Relaxed structures from a DFT study of these cases:
- an O vacancy with 2 N in place of 2 O beside it near the interface of amorphous HfO2 on monolayer WS2
- an O vacancy near the interface of amorphous HfO2 on monolayer WS2

They can include metastable forms and reference structures, such as a clean host or a free molecule. Learned potentials proposed many of the starting structures, and made any amorphous part.

A periodic cell (H8Hf46N2O93S32W16, charge +2, net moment 2 μB), relaxed in r2SCAN+rVV10:
197
Lattice="12.6808 0 0 0 10.9819 0 0 0 19.6542" pbc="T T T"
S 7.722 1.393 1.494
S 10.942 1.396 1.517
S 6.136 4.133 1.526
S 9.34 4.114 1.496
S 12.534 4.121 1.519
S 1.432 6.878 1.521
S 7.724 6.877 1.486
S 10.933 6.863 1.465
S 3.011 9.645 1.534
S 6.146 9.642 1.537
S 9.342 9.645 1.486
S 12.541 9.645 1.482
S 1.426 1.398 1.551
S 4.562 1.403 1.554
S 2.993 4.135 1.581
S 4.552 6.895 1.562
W 9.323 0.483 3.044
W 9.325 5.964 3.03
W 10.944 8.705 3.016
W 2.993 0.477 3.122
W 6.16 0.481 3.099
W 12.515 0.467 3.089
W 1.409 3.219 3.132
W 4.581 3.224 3.131
W 7.745 3.224 3.061
W 10.926 3.23 3.078
W 2.992 5.971 3.128
W 6.163 5.97 3.085
W 12.513 5.963 3.061
W 1.418 8.711 3.074
W 4.582 8.72 3.112
W 7.746 8.707 3.05
S 7.758 1.401 4.634
S 10.886 1.383 4.616
S 9.329 4.152 4.62
S 7.767 6.888 4.617
S 10.896 6.875 4.574
S 9.355 9.604 4.563
S 12.505 9.605 4.604
S 1.394 1.377 4.688
S 4.584 1.386 4.687
S 2.996 4.144 4.709
S 6.191 4.147 4.655
S 12.491 4.16 4.654
S 1.39 6.888 4.656
S 4.6 6.887 4.671
S 2.987 9.614 4.668
S 6.191 9.624 4.66
H 11.207 7.997 6.673
H 8.839 9.969 6.709
H 8.864 3.431 7.154
O 12.004 7.864 7.199
O 11.779 10.719 7.179
O 11.838 2.544 7.274
H 6.204 5.409 7.413
O 9.021 10.657 7.358
Hf 10.507 1.163 7.46
O 6.65 6.266 7.542
O 3.496 6.612 7.611
O 5.226 3.889 7.826
O 4.244 9.814 7.843
O 8.778 2.812 7.902
N 1.26 4.928 7.879
O 1.848 9.908 7.915
N 2.566 2.61 8.018
O 5.128 1.097 8.245
Hf 3.451 4.734 8.215
Hf 3.058 0.577 8.361
O 11.02 4.864 8.437
Hf 12.425 6.215 8.362
O 7.501 8.9 8.539
Hf 12.613 9.529 8.465
Hf 6.528 2.609 8.647
Hf 0.549 3.005 8.566
Hf 3.138 8.262 8.577
Hf 5.948 10.19 8.834
O 1.103 7.715 8.978
O 7.458 0.656 9.248
O 0.971 1.129 9.291
Hf 7.121 6.949 9.277
O 10.425 0.667 9.387
Hf 9.06 9.981 9.426
O 9.077 6.368 9.452
O 5.186 8.001 9.537
O 10.687 8.785 9.456
O 7.391 4.43 9.6
Hf 9.518 4.337 9.691
O 3.641 5.205 10.161
O 3.161 0.219 10.302
O 1.052 3.856 10.37
O 12.189 6.435 10.388
O 5.92 2.515 10.529
O 11.265 3.129 10.456
O 0.407 9.76 10.452
O 2.934 8.192 10.678
O 5.774 10.526 10.769
O 8.621 2.669 10.933
O 8.415 8.489 10.888
Hf 10.149 7.286 10.991
O 6.369 6.197 11.118
Hf 1.156 0.552 11.235
Hf 0.799 7.918 11.183
Hf 10.325 1.544 11.275
Hf 4.489 6.929 11.257
O 8.878 10.911 11.306
Hf 7.096 1.038 11.407
O 10.257 5.246 11.417
Hf 6.734 4.148 11.608
Hf 2.77 4.037 11.701
Hf 12.216 4.63 11.682
Hf 4.038 10.208 11.883
O 1.446 5.564 12.042
O 11.601 8.185 12.122
O 12.052 0.803 12.217
O 1.946 2.217 12.248
O 4.823 4.175 12.387
O 5.109 8.539 12.449
O 2.092 10.28 12.506
Hf 8.242 9.281 12.786
O 4.567 0.654 13.019
O 6.892 2.416 13.004
O 8.141 4.691 13.025
O 9.267 7.371 13.017
O 1.472 7.939 13.043
O 3.697 6.501 13.117
O 9.796 1.718 13.25
O 7.107 10.858 13.168
O 12.344 3.574 13.376
O 9.942 9.827 13.523
O 12.166 6.159 13.714
O 2.692 4.107 13.765
Hf 1.725 6.143 14.073
Hf 11.034 7.953 14.107
Hf 11.133 0.388 14.16
Hf 1.322 2.566 14.25
O 5.99 5.944 14.218
Hf 8.532 3.038 14.279
Hf 4.967 7.718 14.34
Hf 8.026 6.291 14.414
O 7.135 8.31 14.372
Hf 1.586 9.488 14.41
Hf 5.902 0.911 14.463
Hf 4.609 4.492 14.512
O 12.228 9.622 14.536
O 1.729 0.552 14.735
O 3.534 9.1 14.852
O 4.749 2.504 15.149
Hf 11.54 4.805 15.243
O 9.971 6.186 15.17
O 12.423 1.758 15.383
O 0.909 4.595 15.405
O 1.293 7.592 15.418
O 7.512 1.814 15.528
O 10.183 3.273 15.456
O 7.796 4.536 15.519
O 3.435 5.929 15.495
O 5.683 10.335 15.677
O 10.15 0.56 15.828
O 9.919 8.723 15.888
O 2.235 2.616 16.168
O 5.224 7.825 16.366
O 11.954 6.561 16.475
O 7.824 6.946 16.479
O 5.257 4.519 16.614
Hf 7.048 8.908 16.599
O 1.621 9.687 16.69
Hf 1.26 0.726 16.79
Hf 3.879 9.528 16.87
Hf 11.195 2.098 17.079
Hf 4.216 2.471 17.134
Hf 10.13 7.13 17.145
O 8.053 10.545 17.143
O 11.783 4.097 17.219
O 3.323 0.549 17.348
Hf 7.183 5.084 17.343
Hf 0.788 7.761 17.308
O 12.036 0.135 17.438
Hf 1.193 4.011 17.367
Hf 10.22 10.196 17.384
Hf 7.728 1.571 17.51
Hf 3.782 6.022 17.488
O 3.051 7.938 17.836
O 5.79 1.59 17.938
O 1.602 5.956 17.894
O 11.559 8.487 17.977
O 0.514 2.224 18.063
O 7.821 3.452 18.144
O 3.23 4.027 18.078
O 9.715 1.277 18.221
O 5.636 9.449 18.156
O 9.127 5.683 18.259
O 8.892 8.532 18.256
O 5.659 6.113 18.526
H 5.83 10.311 18.556
H 9.503 4.898 18.676
H 5.831 6.907 19.048
H 8.759 8.368 19.196

A periodic cell (H8Hf46N2O93S32W16, charge +4), relaxed in r2SCAN+rVV10:
197
Lattice="12.6808 0 0 0 10.9819 0 0 0 19.6542" pbc="T T T"
S 1.427 1.541 1.535
S 4.566 1.548 1.535
S 7.726 1.539 1.486
S 10.946 1.543 1.505
S 6.15 4.279 1.522
S 9.346 4.26 1.504
S 12.529 4.265 1.511
S 1.427 7.024 1.5
S 7.732 7.021 1.486
S 10.931 7.009 1.468
S 3.017 9.79 1.518
S 6.151 9.791 1.53
S 9.346 9.785 1.473
S 12.539 9.787 1.472
S 2.996 4.283 1.555
S 4.565 7.045 1.552
W 9.328 0.623 3.027
W 9.33 6.11 3.037
W 7.754 8.858 3.045
W 10.946 8.856 3.016
W 2.997 0.624 3.104
W 6.162 0.63 3.088
W 12.519 0.609 3.076
W 1.414 3.365 3.11
W 4.581 3.37 3.108
W 7.752 3.366 3.06
W 10.929 3.371 3.077
W 2.993 6.117 3.102
W 6.168 6.116 3.083
W 12.516 6.108 3.053
W 1.422 8.857 3.056
W 4.584 8.868 3.102
S 7.766 1.54 4.622
S 10.888 1.516 4.599
S 6.186 4.284 4.643
S 9.334 4.294 4.625
S 12.501 4.299 4.649
S 1.397 7.036 4.633
S 7.771 7.043 4.607
S 10.909 7.03 4.575
S 12.518 9.746 4.6
S 9.36 9.757 4.568
S 1.399 1.526 4.67
S 4.582 1.537 4.667
S 2.998 4.295 4.68
S 4.589 7.03 4.665
S 2.988 9.764 4.653
S 6.191 9.774 4.654
H 11.442 7.565 6.668
H 8.59 9.937 6.8
H 8.616 3.443 6.994
H 6.336 5.471 7.062
O 11.332 10.611 7.152
O 11.451 2.529 7.296
O 6.939 6.194 7.294
O 12.126 7.682 7.348
Hf 10.122 1.125 7.358
O 8.452 10.661 7.433
O 8.542 2.806 7.728
N 2.941 2.713 7.775
O 2.5 6.481 7.774
O 5.25 4.136 7.936
O 1.743 10.018 7.86
O 5.192 1.216 8.012
O 4.258 9.803 7.984
Hf 3.074 0.581 8.305
Hf 12.468 9.552 8.345
Hf 3.419 4.741 8.382
Hf 6.109 10.402 8.5
Hf 6.509 2.754 8.617
O 11.317 4.932 8.587
Hf 0.262 6.201 8.581
Hf 3.048 8.262 8.571
O 1.241 4.44 8.696
Hf 12.491 3.061 8.812
O 7.36 8.803 8.774
N 3.167 2.634 8.995
Hf 7.024 6.76 9.134
O 4.888 7.253 9.15
O 1.055 7.984 9.178
O 10.216 0.812 9.339
O 0.864 1.435 9.266
O 7.388 0.787 9.38
O 9.081 6.489 9.425
O 7.446 4.54 9.544
O 10.613 8.878 9.464
Hf 8.965 10.014 9.553
Hf 9.576 4.546 9.676
O 2.98 0.165 10.253
O 0.167 10.011 10.3
O 3.592 5.161 10.381
O 5.93 2.615 10.524
O 5.57 10.396 10.453
O 11.515 3.186 10.599
O 12.453 6.473 10.554
O 3.047 8.328 10.627
O 8.82 3.014 10.928
Hf 10.17 7.409 10.987
O 8.503 8.588 11.017
Hf 1.058 0.649 11.134
O 6.384 6.172 11.139
Hf 4.497 6.882 11.191
Hf 0.768 8.299 11.241
Hf 10.206 1.605 11.327
O 8.746 0.066 11.369
Hf 6.723 0.904 11.417
O 10.271 5.385 11.376
Hf 6.914 4.141 11.633
Hf 3.946 10.148 11.742
Hf 3.148 3.816 11.858
Hf 12.161 4.81 12.028
O 1.487 5.015 12.099
O 11.606 8.295 12.147
O 11.99 0.842 12.203
O 1.91 2.224 12.186
O 1.894 10.119 12.341
O 5.073 8.526 12.384
O 5.05 4.037 12.562
O 4.757 0.714 12.671
O 7.029 2.326 12.948
Hf 8.273 9.281 12.897
O 1.526 7.757 12.985
O 8.232 4.667 13.102
O 3.734 6.367 13.059
O 9.307 7.364 13.077
O 6.989 10.725 13.162
O 9.805 1.715 13.296
O 12.217 3.483 13.516
O 12.11 6.084 13.648
O 9.975 9.839 13.58
O 2.879 3.928 13.88
Hf 1.858 6.017 14.052
Hf 11.184 0.394 14.168
O 6.027 5.942 14.239
Hf 11.024 7.942 14.172
Hf 1.322 2.527 14.262
Hf 8.532 2.98 14.344
Hf 4.997 7.691 14.281
O 7.146 8.28 14.411
Hf 1.591 9.388 14.368
Hf 5.898 0.857 14.463
Hf 8.051 6.262 14.47
O 12.254 9.585 14.543
O 1.736 0.491 14.649
Hf 4.75 4.425 14.645
O 3.554 9.089 14.76
O 4.767 2.39 15.203
O 9.977 6.091 15.217
Hf 11.536 4.715 15.305
O 12.456 1.695 15.432
O 0.942 4.525 15.37
O 1.335 7.485 15.358
O 7.478 1.714 15.525
O 7.722 4.475 15.545
O 3.487 5.871 15.495
O 10.158 3.203 15.562
O 5.65 10.322 15.682
O 10.187 0.512 15.843
O 9.948 8.642 15.887
O 2.236 2.52 16.169
O 5.21 7.805 16.308
O 11.979 6.528 16.415
O 7.837 6.894 16.52
Hf 7.035 8.839 16.629
O 1.634 9.609 16.604
O 5.276 4.439 16.685
Hf 1.255 0.651 16.767
Hf 3.878 9.464 16.832
Hf 11.204 2.025 17.135
O 8.066 10.471 17.09
Hf 4.216 2.354 17.185
O 11.82 4.045 17.241
Hf 10.166 7.069 17.18
Hf 0.82 7.691 17.271
O 3.311 0.464 17.356
Hf 1.225 3.922 17.369
Hf 7.212 5.026 17.404
Hf 10.236 10.141 17.396
O 12.058 0.059 17.455
Hf 7.728 1.483 17.531
Hf 3.779 5.953 17.509
O 3.047 7.874 17.8
O 1.617 5.883 17.864
O 5.803 1.509 17.986
O 11.603 8.411 17.966
O 0.528 2.146 18.068
O 7.867 3.367 18.129
O 3.231 3.94 18.083
O 5.616 9.371 18.149
O 9.719 1.159 18.244
O 9.153 5.623 18.277
O 8.936 8.494 18.272
O 5.658 6.086 18.519
H 5.794 10.205 18.609
H 9.53 4.868 18.749
H 5.811 6.83 19.116
H 8.809 8.33 19.214

A periodic cell (H8Hf46N2O93S32W16, charge +1, net moment 1 μB), relaxed in r2SCAN+rVV10:
197
Lattice="12.6808 0 0 0 10.9819 0 0 0 19.6542" pbc="T T T"
S 7.771 1.386 1.447
S 11.002 1.339 1.547
S 6.206 4.11 1.534
S 9.417 4.086 1.501
S 12.605 4.085 1.534
S 1.502 6.85 1.537
S 11.008 6.839 1.48
S 7.8 6.861 1.494
S 9.422 9.612 1.505
S 12.627 9.612 1.501
S 1.507 1.376 1.553
S 4.634 1.371 1.572
S 3.062 4.109 1.593
S 4.629 6.881 1.581
S 3.087 9.617 1.555
S 6.221 9.622 1.552
W 9.398 5.938 3.039
W 11.038 8.677 3.035
W 12.628 0.431 3.103
W 3.051 0.454 3.139
W 6.268 0.477 3.107
W 9.302 0.48 3.05
W 1.481 3.186 3.148
W 4.651 3.201 3.137
W 7.814 3.184 3.062
W 10.993 3.196 3.086
W 3.068 5.945 3.138
W 6.242 5.946 3.095
W 12.58 5.929 3.076
W 1.494 8.681 3.093
W 4.657 8.704 3.131
W 7.819 8.685 3.068
S 10.932 1.334 4.612
S 9.401 4.118 4.627
S 10.969 6.849 4.588
S 7.845 6.863 4.627
S 9.436 9.585 4.579
S 12.592 9.575 4.629
S 1.478 1.359 4.729
S 4.662 1.363 4.691
S 7.821 1.411 4.691
S 3.073 4.122 4.718
S 6.267 4.119 4.658
S 12.554 4.119 4.667
S 1.463 6.852 4.67
S 4.678 6.86 4.681
S 3.063 9.588 4.688
S 6.266 9.611 4.682
H 11.376 7.662 6.658
H 8.706 9.96 6.703
H 8.831 3.492 7.112
O 11.574 10.557 7.231
O 11.729 2.423 7.313
H 6.295 5.532 7.293
O 12.097 7.661 7.304
Hf 10.377 1.083 7.357
O 8.731 10.669 7.362
O 6.778 6.351 7.491
O 3.269 6.704 7.513
O 5.271 4.055 7.767
O 8.75 2.946 7.915
N 1.386 4.463 7.918
O 4.16 9.945 7.972
O 1.77 9.987 7.95
N 2.206 3.198 8.09
O 4.923 1.347 8.205
Hf 3.513 4.845 8.186
Hf 2.842 0.724 8.372
Hf 0.12 6.016 8.37
Hf 12.56 9.421 8.463
O 11.289 4.767 8.55
Hf 3.172 8.287 8.626
O 7.331 8.959 8.618
Hf 5.966 10.503 8.567
Hf 6.498 2.79 8.673
Hf 0.151 3.005 8.825
O 1.198 7.679 9.036
O 7.335 0.891 9.228
O 10.242 0.702 9.335
O 0.865 1.134 9.304
Hf 7.094 6.972 9.289
O 9.126 6.363 9.37
Hf 8.982 9.974 9.423
O 5.051 7.605 9.471
O 10.632 8.839 9.46
O 7.351 4.539 9.61
Hf 9.531 4.36 9.651
O 3.565 5.224 10.178
O 3.064 0.297 10.266
O 11.201 3.087 10.441
O 12.252 6.427 10.36
O 0.41 9.724 10.444
O 5.826 2.637 10.544
O 5.666 10.47 10.513
O 0.924 3.754 10.641
O 2.996 8.271 10.758
O 8.577 2.801 10.927
Hf 10.164 7.291 10.933
O 8.415 8.459 10.861
Hf 10.162 1.548 11.243
O 6.442 6.26 11.219
Hf 0.832 7.895 11.206
O 8.671 10.943 11.245
Hf 1.087 0.553 11.251
Hf 4.507 6.813 11.313
Hf 6.801 1.021 11.414
O 10.247 5.263 11.388
Hf 6.764 4.199 11.63
Hf 2.704 4.004 11.681
Hf 3.993 10.16 11.746
Hf 12.198 4.699 11.787
O 11.957 0.811 12.15
O 1.481 5.635 12.054
O 11.609 8.161 12.09
O 1.986 2.138 12.326
O 4.819 4.372 12.366
O 5.155 8.579 12.395
O 2.115 10.312 12.515
O 4.824 0.684 12.697
Hf 8.226 9.297 12.756
O 6.859 2.461 12.999
O 9.27 7.387 13.001
O 8.159 4.717 13.057
O 1.447 7.963 13.079
O 9.74 1.729 13.234
O 7.136 10.88 13.199
O 3.704 6.603 13.264
O 12.336 3.555 13.415
O 9.945 9.849 13.444
O 2.68 4.127 13.736
O 12.148 6.136 13.692
Hf 11.115 0.421 14.124
Hf 1.737 6.162 14.106
Hf 11.022 7.974 14.068
Hf 1.335 2.57 14.27
Hf 8.506 3.046 14.282
O 5.984 6.022 14.281
Hf 5.032 7.854 14.322
Hf 5.879 0.934 14.441
Hf 8.034 6.316 14.422
O 7.178 8.35 14.382
Hf 1.573 9.504 14.426
Hf 4.589 4.566 14.52
O 12.215 9.66 14.485
O 1.756 0.557 14.761
O 3.512 9.112 14.868
O 4.689 2.51 15.083
O 9.981 6.205 15.168
Hf 11.527 4.801 15.264
O 12.422 1.736 15.374
O 10.17 3.268 15.448
O 0.894 4.595 15.417
O 1.244 7.601 15.441
O 7.461 1.816 15.513
O 7.794 4.553 15.522
O 3.337 5.821 15.588
O 5.653 10.321 15.606
O 10.137 0.562 15.797
O 9.954 8.729 15.854
O 2.226 2.624 16.185
O 5.213 7.849 16.366
O 11.948 6.519 16.534
O 7.833 6.965 16.486
O 5.257 4.492 16.607
Hf 7.034 8.913 16.621
O 1.601 9.684 16.71
Hf 1.257 0.725 16.805
Hf 3.854 9.52 16.886
Hf 11.186 2.085 17.07
Hf 4.206 2.489 17.108
Hf 10.127 7.144 17.143
O 8.041 10.558 17.086
O 11.769 4.072 17.222
O 3.319 0.55 17.338
Hf 7.188 5.089 17.348
Hf 0.771 7.75 17.342
O 12.023 0.131 17.426
Hf 1.178 4.011 17.384
Hf 10.211 10.204 17.359
Hf 7.711 1.571 17.507
Hf 3.756 5.996 17.534
O 3.03 7.924 17.841
O 5.772 1.587 17.902
O 1.583 5.944 17.945
O 11.547 8.497 17.97
O 0.502 2.216 18.063
O 7.827 3.448 18.121
O 3.221 4.009 18.1
O 5.616 9.507 18.14
O 9.703 1.26 18.194
O 9.13 5.684 18.244
O 8.881 8.563 18.238
O 5.66 6.083 18.515
H 5.787 10.369 18.55
H 9.509 4.932 18.717
H 5.819 6.748 19.197
H 8.791 8.474 19.196

A periodic cell (H8Hf46N2O93S32W16, charge -1, net moment 1 μB), relaxed in r2SCAN+rVV10:
197
Lattice="12.6808 0 0 0 10.9819 0 0 0 19.6542" pbc="T T T"
S 1.493 1.46 1.548
S 7.752 1.472 1.457
S 6.197 4.193 1.542
S 9.401 4.166 1.512
S 12.589 4.166 1.531
S 1.494 6.927 1.528
S 7.791 6.938 1.5
S 10.994 6.908 1.473
S 3.084 9.702 1.542
S 6.22 9.709 1.548
S 9.424 9.704 1.509
S 12.618 9.692 1.488
S 10.983 1.423 1.552
S 4.622 1.461 1.57
S 3.054 4.193 1.591
S 4.624 6.961 1.574
W 9.389 6.018 3.046
W 11.046 8.74 3.03
W 3.042 0.539 3.13
W 12.614 0.506 3.094
W 6.244 0.561 3.11
W 9.28 0.577 3.061
W 1.469 3.271 3.142
W 4.638 3.286 3.141
W 7.797 3.267 3.075
W 10.982 3.277 3.09
W 3.059 6.03 3.133
W 6.227 6.03 3.099
W 12.568 6.012 3.072
W 1.489 8.764 3.078
W 4.653 8.786 3.12
W 7.816 8.767 3.065
S 10.93 1.416 4.618
S 9.391 4.2 4.635
S 7.833 6.949 4.633
S 10.965 6.921 4.598
S 9.44 9.666 4.566
S 12.592 9.658 4.613
S 1.458 1.438 4.71
S 4.642 1.445 4.693
S 7.789 1.486 4.701
S 3.057 4.208 4.718
S 6.248 4.206 4.668
S 12.546 4.203 4.666
S 1.457 6.941 4.663
S 4.663 6.95 4.681
S 3.057 9.67 4.674
S 6.26 9.689 4.672
H 11.387 8.164 6.647
H 8.971 10.003 6.699
H 8.854 3.457 7.157
O 12.148 7.981 7.207
O 11.715 10.703 7.16
O 11.889 2.556 7.348
H 6.15 5.405 7.435
O 8.983 10.687 7.381
Hf 10.538 1.204 7.461
O 6.66 6.237 7.528
O 3.444 6.615 7.582
O 5.241 3.926 7.832
O 1.905 9.917 7.839
O 8.763 2.854 7.916
O 4.288 9.792 7.862
N 2.643 2.62 8.074
N 1.208 4.934 8.065
O 5.153 1.111 8.212
Hf 3.321 4.669 8.17
Hf 3.067 0.65 8.348
Hf 12.455 6.226 8.344
O 10.897 5.002 8.369
Hf 0.035 9.68 8.502
Hf 6.5 2.658 8.631
Hf 0.7 2.998 8.582
Hf 3.144 8.245 8.553
O 7.489 8.876 8.576
Hf 5.977 10.226 8.796
O 1.101 7.793 9.024
O 0.783 0.905 9.212
O 7.458 0.668 9.27
Hf 7.067 6.918 9.28
O 10.4 0.676 9.396
Hf 9.075 9.972 9.424
O 9.021 6.398 9.495
O 5.148 7.878 9.54
O 10.682 8.78 9.487
O 7.372 4.45 9.616
Hf 9.515 4.381 9.647
O 3.588 5.141 10.179
O 3.114 0.285 10.309
O 11.157 3.167 10.442
O 12.222 6.387 10.405
O 5.888 2.514 10.528
O 0.386 9.757 10.543
O 0.993 3.449 10.608
O 2.945 8.204 10.697
O 5.725 10.507 10.73
O 8.419 8.495 10.919
O 8.55 2.659 10.972
Hf 10.15 7.284 10.979
Hf 1.126 0.605 11.191
O 6.341 6.166 11.164
Hf 4.438 6.841 11.237
Hf 0.797 7.909 11.162
Hf 10.274 1.563 11.258
O 8.859 10.909 11.314
Hf 7.057 1.018 11.385
O 10.251 5.258 11.419
Hf 6.739 4.122 11.607
Hf 2.755 3.92 11.696
Hf 12.213 4.577 11.667
Hf 3.973 10.157 11.828
O 1.455 5.47 12.02
O 11.605 8.147 12.143
O 12.021 0.845 12.209
O 2.061 2.072 12.405
O 4.827 4.142 12.414
O 5.075 8.512 12.43
O 2.049 10.265 12.499
Hf 8.248 9.274 12.788
O 4.553 0.555 13.022
O 6.864 2.382 13.026
O 8.134 4.665 13.049
O 9.263 7.357 13.04
O 1.494 7.883 13.032
O 3.71 6.463 13.165
O 7.093 10.833 13.159
O 9.774 1.7 13.263
O 12.343 3.55 13.397
O 9.953 9.812 13.521
O 12.179 6.134 13.744
O 2.681 4.079 13.769
Hf 11.134 0.376 14.136
Hf 1.719 6.094 14.059
Hf 11.038 7.923 14.099
Hf 1.334 2.519 14.27
Hf 8.512 3.001 14.285
O 5.988 5.932 14.261
Hf 4.978 7.719 14.308
Hf 5.875 0.877 14.442
Hf 8.028 6.267 14.419
O 7.137 8.293 14.378
Hf 1.582 9.451 14.383
Hf 4.596 4.476 14.504
O 12.23 9.601 14.53
O 1.737 0.497 14.781
O 3.517 9.053 14.868
O 4.73 2.475 15.143
Hf 11.541 4.763 15.245
O 9.974 6.152 15.181
O 12.421 1.707 15.387
O 0.906 4.554 15.427
O 1.275 7.551 15.415
O 7.497 1.778 15.543
O 10.175 3.236 15.461
O 7.802 4.51 15.534
O 3.392 5.849 15.532
O 5.673 10.302 15.676
O 10.154 0.517 15.819
O 9.926 8.688 15.889
O 2.233 2.571 16.19
O 5.216 7.797 16.355
O 11.953 6.496 16.514
O 7.827 6.925 16.491
O 5.258 4.474 16.626
Hf 7.028 8.875 16.597
O 1.618 9.636 16.718
Hf 1.259 0.672 16.806
Hf 3.867 9.479 16.873
Hf 11.19 2.054 17.075
Hf 4.211 2.438 17.131
O 8.043 10.505 17.145
O 11.776 4.045 17.225
Hf 10.134 7.099 17.152
Hf 7.181 5.053 17.349
Hf 0.791 7.713 17.309
O 12.03 0.094 17.449
O 3.324 0.505 17.358
Hf 1.184 3.968 17.38
Hf 10.217 10.161 17.378
Hf 7.716 1.533 17.52
Hf 3.773 5.967 17.499
O 3.049 7.885 17.841
O 5.779 1.556 17.94
O 1.599 5.908 17.918
O 11.572 8.457 17.966
O 0.507 2.18 18.069
O 7.816 3.417 18.141
O 3.226 3.978 18.093
O 9.707 1.239 18.208
O 5.625 9.399 18.161
O 9.126 5.649 18.257
O 8.922 8.508 18.277
O 5.656 6.075 18.525
H 5.819 10.239 18.603
H 9.498 4.883 18.713
H 5.814 6.826 19.111
H 8.825 8.394 19.23

A periodic cell (H8Hf46N2O93S32W16), relaxed in r2SCAN+rVV10:
197
Lattice="12.6808 0 0 0 10.9819 0 0 0 19.6542" pbc="T T T"
S 1.497 1.492 1.548
S 7.791 1.484 1.496
S 11.009 1.487 1.509
S 6.208 4.226 1.53
S 9.408 4.206 1.5
S 12.604 4.212 1.517
S 1.501 6.969 1.519
S 7.794 6.966 1.492
S 11.002 6.951 1.468
S 3.083 9.738 1.531
S 6.219 9.736 1.536
S 9.413 9.733 1.483
S 12.61 9.735 1.477
S 4.632 1.497 1.553
S 3.065 4.231 1.579
S 4.628 6.989 1.563
W 9.396 0.574 3.042
W 9.397 6.055 3.035
W 11.017 8.796 3.017
W 3.063 0.571 3.12
W 6.229 0.574 3.099
W 12.583 0.56 3.082
W 1.479 3.312 3.129
W 4.65 3.318 3.13
W 7.814 3.314 3.064
W 10.996 3.318 3.074
W 3.063 6.066 3.125
W 6.232 6.062 3.091
W 12.583 6.053 3.063
W 1.488 8.804 3.069
W 4.653 8.813 3.111
W 7.819 8.8 3.053
S 7.829 1.49 4.634
S 10.959 1.475 4.616
S 9.402 4.239 4.623
S 7.837 6.98 4.624
S 10.972 6.966 4.58
S 9.431 9.696 4.563
S 12.58 9.7 4.604
S 1.461 1.47 4.685
S 4.652 1.481 4.687
S 3.066 4.241 4.707
S 6.258 4.237 4.66
S 12.558 4.244 4.658
S 1.462 6.984 4.656
S 4.666 6.981 4.676
S 3.056 9.707 4.665
S 6.261 9.717 4.66
H 11.325 8.167 6.691
H 8.975 10.012 6.716
O 11.678 10.702 7.142
H 8.856 3.47 7.162
O 12.127 7.98 7.188
O 11.881 2.557 7.316
H 6.145 5.407 7.429
O 8.959 10.719 7.371
Hf 10.524 1.214 7.505
O 6.657 6.24 7.506
O 3.433 6.618 7.561
O 5.231 3.929 7.811
O 4.273 9.797 7.844
O 1.89 9.922 7.808
O 8.753 2.839 7.895
N 2.629 2.623 8.04
N 1.196 4.942 8.048
O 5.141 1.113 8.197
Hf 3.311 4.675 8.164
Hf 3.051 0.653 8.338
Hf 12.44 6.232 8.343
O 10.884 5.001 8.364
Hf 3.131 8.248 8.538
Hf 0.023 9.69 8.486
Hf 6.484 2.66 8.627
Hf 0.69 3.003 8.561
O 7.479 8.882 8.561
Hf 5.96 10.227 8.791
O 1.085 7.806 9.007
O 0.769 0.907 9.187
O 7.444 0.672 9.266
Hf 7.054 6.921 9.266
O 10.405 0.666 9.413
Hf 9.056 9.973 9.429
O 9.006 6.402 9.491
O 5.136 7.886 9.523
O 10.663 8.78 9.47
O 7.361 4.449 9.601
Hf 9.503 4.388 9.652
O 3.576 5.142 10.167
O 3.095 0.294 10.298
O 11.142 3.165 10.436
O 12.215 6.394 10.401
O 5.869 2.519 10.52
O 0.364 9.77 10.524
O 0.984 3.44 10.59
O 2.93 8.21 10.68
O 5.704 10.513 10.722
O 8.404 8.501 10.911
O 8.535 2.665 10.97
Hf 10.138 7.289 10.974
O 6.324 6.168 11.146
Hf 1.106 0.617 11.178
Hf 4.422 6.848 11.226
Hf 0.782 7.927 11.151
Hf 10.258 1.57 11.271
O 8.844 10.915 11.312
Hf 7.039 1.022 11.38
O 10.243 5.263 11.412
Hf 6.724 4.127 11.598
Hf 2.748 3.915 11.69
Hf 12.206 4.576 11.659
Hf 3.952 10.163 11.82
O 1.446 5.459 12.012
O 11.59 8.158 12.135
O 12.008 0.848 12.211
O 2.045 2.073 12.399
O 4.814 4.143 12.407
O 5.055 8.515 12.418
O 2.023 10.268 12.482
Hf 8.236 9.279 12.783
O 4.531 0.562 13.014
O 6.847 2.386 13.018
O 8.119 4.67 13.039
O 9.249 7.361 13.03
O 1.481 7.883 13.018
O 7.072 10.834 13.149
O 3.696 6.463 13.152
O 9.76 1.701 13.268
O 12.326 3.549 13.389
O 9.939 9.816 13.52
O 12.165 6.133 13.727
O 2.671 4.076 13.763
Hf 1.707 6.092 14.046
Hf 11.123 0.374 14.138
Hf 11.026 7.923 14.09
Hf 1.321 2.519 14.264
Hf 8.497 3.007 14.277
O 5.973 5.934 14.254
Hf 4.96 7.719 14.296
Hf 5.856 0.882 14.431
Hf 8.012 6.271 14.41
O 7.121 8.298 14.368
Hf 1.569 9.453 14.371
Hf 4.584 4.474 14.497
O 12.216 9.599 14.532
O 1.721 0.497 14.775
O 3.505 9.061 14.855
O 4.718 2.477 15.144
Hf 11.527 4.763 15.23
O 9.958 6.153 15.169
O 12.408 1.708 15.388
O 0.891 4.554 15.416
O 1.272 7.552 15.401
O 7.481 1.781 15.529
O 10.159 3.239 15.459
O 7.787 4.513 15.528
O 3.38 5.848 15.522
O 5.661 10.312 15.673
O 10.139 0.522 15.823
O 9.904 8.694 15.886
O 2.221 2.571 16.187
O 5.204 7.804 16.344
O 11.94 6.507 16.488
O 7.809 6.929 16.483
O 5.244 4.474 16.631
Hf 7.017 8.883 16.575
O 1.606 9.637 16.712
Hf 1.245 0.673 16.801
Hf 3.853 9.48 16.862
Hf 11.176 2.059 17.07
Hf 4.199 2.435 17.129
Hf 10.12 7.098 17.135
O 11.761 4.052 17.219
O 8.03 10.507 17.158
Hf 7.162 5.058 17.339
Hf 0.778 7.714 17.292
O 3.31 0.506 17.36
Hf 1.17 3.969 17.368
Hf 10.205 10.161 17.375
O 12.015 0.097 17.454
Hf 7.707 1.54 17.499
Hf 3.758 5.965 17.487
O 3.04 7.886 17.838
O 5.773 1.555 17.945
O 1.583 5.909 17.914
O 11.56 8.452 17.963
O 0.493 2.185 18.071
O 7.795 3.424 18.146
O 3.212 3.976 18.094
O 9.692 1.25 18.215
O 5.615 9.402 18.156
O 9.114 5.655 18.258
O 8.913 8.502 18.278
O 5.641 6.105 18.523
H 5.812 10.263 18.555
H 9.493 4.86 18.651
H 5.8 6.937 18.985
H 8.79 8.314 19.213
